We ran r2SCAN on a neutral As-on-Mg antisite (As_Mg) in monoclinic Mg2Pd3As2 in C2/m (28-atom cell) and found that its average outward displacement of the defect's nearest neighbors is 0.038 Å and its displacement d_max of the most displaced host atom is 0.169 Å.
We ran r2SCAN on a (010)-oriented monoclinic Cd4SSe3 surface in C2/m (7.9 Å film) and found that its surface energy is 0.57 J/m^2.
When Sn5Ge8Si in Cm is calculated with BEEF-vdW, the DOS within ~0.4 eV of E_F is 0.082 states/eV per atom.
When monoclinic Pd7Au5 in C2/m is calculated with r2SCAN, the calculated VBM–CBM gap is 0.00 eV.
When a (110)-oriented tetragonal Ir2Rh surface in P4/mmm (7.6 Å film) is calculated with r2SCAN+SOC (remark: doubtful: it includes the strain energy of another functional's geometry), the surface energy is 3.01 J/m^2.
We ran LDA on a neutral Ti-on-Te antisite in TiSbTe in C2/m (30-atom cell) (remark: doubtful: the average over energy may be far from the value at the Fermi level itself, and can even change the other way) and found that its DOS within ~0.4 eV of E_F is 0.540 states/eV per atom.
When a (111)-oriented cubic Y6In2C surface in Fm-3m (22.4 Å film) is calculated with optB88-vdW, the electron work function is 3.81 eV.
When monoclinic Hf2WTiO8 in C2 is calculated with PBEsol, the DOS within ~0.4 eV of E_F is 0.444 states/eV per atom, the spin polarisation in the vicinity of the Fermi level is 49.83 % and the maximum local spin moment is 0.635 μB.